DFT results

(1 0 0)-oriented tetragonal Y₃PSb₂ surface in I4/mmm, 6.3 Å thin film
functional: r2SCAN+rVV10+SOC
remark: doubtful: the average over energy may be far from the value at the Fermi level itself, and can even change the other way
density of states N(E) averaged over approximately E_F ± 0.2 eV: 0.406 states/eV per atom

(11-20)-oriented trigonal MgYNi₂Si₂ surface in P-3m1, 4.0 Å thin film
functional: BLYP
density of states N(E) averaged over approximately E_F ± 0.2 eV: 0.796 states/eV per atom

TiSn2S6 in R-3
functional: rev-vdW-DF2
density of states N(E) averaged over approximately E_F ± 0.2 eV: 0.170 states/eV per atom

Pd3CuIn2 in P4/mmm, (110) surface, 4.6 Å film
functional: HSE12s
density of states N(E) averaged over approximately E_F ± 0.2 eV: 0.391 states/eV per atom

(1 1 0)-oriented tetragonal FeZn surface in P4/mmm, 7.1 Å thin film
functional: DFT (PBEsol)
density of states N(E) averaged over approximately E_F ± 0.2 eV: 0.481 states/eV per atom
electron spin polarization in an energy window around E_F: -37.95 %
maximum local spin moment: 2.484 μB

Pt3Pd2Zn4 in P-3m1, (11-20) surface, 4.3 Å film
functional: BLYP
density of states N(E) averaged over approximately E_F ± 0.2 eV: 0.390 states/eV per atom

Pt3Ag2 in I4/mmm, (110) surface, 7.8 Å film
functional: r2SCAN+D3(BJ)+SOC
density of states N(E) averaged over approximately E_F ± 0.2 eV: 0.801 states/eV per atom

Sc2Zr3Zn2 in R3m, (11-20) surface, 11.9 Å film
functional: DFT (r2SCAN)
density of states N(E) averaged over approximately E_F ± 0.2 eV: 0.938 states/eV per atom

cubic YAgCuIn in F-43m
functional: DFT (LDA)
density of states N(E) averaged over approximately E_F ± 0.2 eV: 0.362 states/eV per atom
average band velocity magnitude at E_F: 6.954 10⁵ m/s

Nb₄SiBi₂, (100) film, thickness ≈ 10 Å, indices referred to the ordered cell, Ta substituted for the outermost Nb
functional: DFT (r2SCAN)
density of states N(E) averaged over approximately E_F ± 0.2 eV: 0.625 states/eV per atom

(0 0 1)-oriented monoclinic MgRuO₄ surface in P2/c, 5.0 Å thin film
functional: AM05
density of states N(E) averaged over approximately E_F ± 0.2 eV: 0.678 states/eV per atom

(0 1 0)-oriented rhombohedral In₄GaTe₃Se₂ surface in R3m, 8.4 Å thin film
functional: DFT (PBEsol)
density of states N(E) averaged over approximately E_F ± 0.2 eV: 0.281 states/eV per atom

rhombohedral Ge₂Te₃ in R-3m
functional: DFT (r2SCAN)
density of states N(E) averaged over approximately E_F ± 0.2 eV: 0.569 states/eV per atom

(1 0 0)-oriented monoclinic MnAu₆Ag₂ surface in C2/m, 8.6 Å thin film
functional: DFT (LDA)
density of states N(E) averaged over approximately E_F ± 0.2 eV: 0.346 states/eV per atom
maximum local spin moment: 4.200 μB

Ti3Ir2Ge3 in P-62m, (10-10) surface, 6.1 Å film
functional: optB88-vdW
density of states N(E) averaged over approximately E_F ± 0.2 eV: 0.828 states/eV per atom

rhombohedral MgScPd₄Sn₂ in R-3m
functional: DFT (PBEsol)
density of states N(E) averaged over approximately E_F ± 0.2 eV: 0.433 states/eV per atom
G_Hill: 39.41 GPa
isotropic Young's modulus in the Voigt–Reuss–Hill (VRH) scheme: 107.7 GPa
stiffness matrix element C11: 207.1 GPa
stiffness matrix element C12: 106.7 GPa
stiffness matrix element C13: 89.52 GPa

(10-10)-oriented hexagonal U₂Co₃Si surface in P6₃/mmc, 4.4 Å thin film
functional: DFT (PBEsol)
remark: doubtful
density of states N(E) averaged over approximately E_F ± 0.2 eV: 1.823 states/eV per atom
electron spin polarization in an energy window around E_F: 43.38 %
maximum local spin moment: 1.680 μB

Au3Ag2CuIn2 in Cm
functional: vdW-DF3-opt1
density of states N(E) averaged over approximately E_F ± 0.2 eV: 0.283 states/eV per atom

(10-10)-oriented rhombohedral PdNiCu₂ surface in R-3m, 6.0 Å thin film
functional: DFT (PBEsol)
density of states N(E) averaged over approximately E_F ± 0.2 eV: 1.000 states/eV per atom
maximum local spin moment: 0.630 μB

tetragonal Zr₄NbZn₅ in P4/mmm
functional: r2SCAN+SOC
density of states N(E) averaged over approximately E_F ± 0.2 eV: 0.469 states/eV per atom

HfZrMoZn in F-43m, (110) surface, 4.7 Å film
functional: hybrid DFT (HSE06)
density of states N(E) averaged over approximately E_F ± 0.2 eV: 0.867 states/eV per atom

orthorhombic Pd₄Au₃ in Immm
functional: DFT (PBEsol)
density of states N(E) averaged over approximately E_F ± 0.2 eV: 1.145 states/eV per atom

Zr6PdTe2 in P-62m, (10-10) surface, 20.0 Å film
functional: DFT (r2SCAN)
density of states N(E) averaged over approximately E_F ± 0.2 eV: 0.853 states/eV per atom

Sc4Ir3 in R-3m, (0001) surface, 7.3 Å film
functional: mBEEF
density of states N(E) averaged over approximately E_F ± 0.2 eV: 0.602 states/eV per atom

Au3In4Sb2 in Immm, (010) surface, 7.0 Å film
functional: DFT (PBEsol)
remark: doubtful: the cell's symmetry or starting geometry may have kept it from a lower structure
density of states N(E) averaged over approximately E_F ± 0.2 eV: 0.438 states/eV per atom

(0 1 0)-oriented orthorhombic NbNiGe surface in Pnma, 3.7 Å thin film
functional: hybrid DFT (HSE06)
density of states N(E) averaged over approximately E_F ± 0.2 eV: 0.387 states/eV per atom

SrIrNiSb2, (100) film, about 11 Å thick (on the ordered crystal's own axes), with Rh for the outermost Ir
functional: TM
density of states N(E) averaged over approximately E_F ± 0.2 eV: 0.651 states/eV per atom

(1 1 0)-oriented tetragonal MgPd₅Al₄ surface in P4/mmm, 6.4 Å thin film
functional: HSEsol
density of states N(E) averaged over approximately E_F ± 0.2 eV: 0.305 states/eV per atom

tetragonal LaRhNiGa₂ in P4/nmm
functional: DFT (LDA)
density of states N(E) averaged over approximately E_F ± 0.2 eV: 0.590 states/eV per atom

(0 0 1)-oriented tetragonal Zr₂O surface in P4₂/mnm, 4.9 Å thin film
functional: HSE12s
density of states N(E) averaged over approximately E_F ± 0.2 eV: 0.554 states/eV per atom

ZrAu in P4/nmm
functional: DFT (r2SCAN)
density of states N(E) averaged over approximately E_F ± 0.2 eV: 0.509 states/eV per atom
average band velocity magnitude at E_F: 5.158 10⁵ m/s

IrB, (100) film, thickness ~8 Å, Rh replacing the outermost Ir atoms
functional: HSE03
density of states N(E) averaged over approximately E_F ± 0.2 eV: 0.431 states/eV per atom